Within DFT-r2SCAN, YSr2F7 (Cm, monoclinic) is found to have an energy above competing phases of -5 meV/atom.

Within DFT-r2SCAN, AlGaPt (R-3m, rhombohedral) is found to have an energy above competing phases of 5 meV/atom and a cohesive energy of 4.84 eV/atom.